Calculated properties

When ScHfAl in P6$_{3}$/mmc is calculated with r²SCAN, the formation energy per atom is -0.27 eV atom⁻¹.
In experiments on LiGaO2 (Pna21), the density is 4.187 g/cm³ (orthorhombic, point group mm2, single crystal). When LiGaO$_{2}$ in Pna2$_{1}$ is calculated with r²SCAN, the mass density is 4.21 g/cm³, the E$_{hull}$ (compound itself excluded from the hull) is -87 meV per atom and the E$_{coh}$ per atom is 4.74 eV atom⁻¹.
We ran HSE06 on Sr2NiTiO5 in P4/mmm and found that its calculated lowest direct bandgap is 3.41 eV and its bandgap calculated with spin–orbit coupling (SOC) is 3.37 eV.
We ran r²SCAN on NbMo$_{2}$Ga in F-43m (no spin) and found that its mass density is 9.24 g/cm³, its E$_{coh}$ per atom is 5.10 eV atom⁻¹ and its D(E$_{F}$) is 1.089 per eV per atom.
We ran r²SCAN, from the optical spectrum on Ca$_{2}$Y$_{3}$Zn$_{2}$N$_{5}$ in I4/mmm and found that its Drude plasma frequency is 2.85 eV.
When tetragonal spinel Zn$_{2}$GeO$_{4}$ is calculated with r²SCAN, the G is 78 GPa and the E-modulus is 205 GPa.
We ran r²SCAN+U on FeSn$_{2}$SbO$_{8}$ (110) in Cmmm and found that its surface energy σ is 1.38 J/m^2.
When KTlGa$_{2}$Te$_{3}$ in P2/m is calculated with r²SCAN+rVV10, the phonon thermal conductivity κ$_{ph}$ in the direction where it is highest, from the Boltzmann equation with r2SCAN at 300 K is 0.47 W/mK.
We ran r²SCAN+rVV10 on tetragonal Ga1 Nb1 Sn2 in I-42d, no. 122 and found that its net magnetic moment μ is 0.00 Bohr magnetons per atom.
We ran r²SCAN, Reuss's bound at 300 K on KNa4Ca4(AsO4)4F in P1 and found that its Reuss bulk modulus K$_{R}$ at 300 K (r2SCAN) is 62.3 GPa.
We ran r²SCAN on ZnSb$_{2}$ (110) in P2$_{1}$/c and found that its surface energy σ is 0.33 J/m^2.
We ran HSE06 on NF$_{3}$ in I23 and found that its calculated bandgap energy is 9.08 eV.